orthorhombic perovskite NaO₃U was studied in r2SCAN, where its bulk modulus B equals 92 GPa. Sc2Pd5Al [Pbam] was studied in r2SCAN, where its bulk modulus B equals 150 GPa. Within r2SCAN+rVV10, ErKSe₂ [R3̄m] is found to have a bulk modulus B of 44 GPa. Within r2SCAN+rVV10, As₇Ge₄InRb₂ [Cm] is found to have a bulk modulus B of 23 GPa.